crystal  space group  theory  ΔH_f [eV per atom]
Ag2AuPt  P-6m2  DFT-LDA  -0.04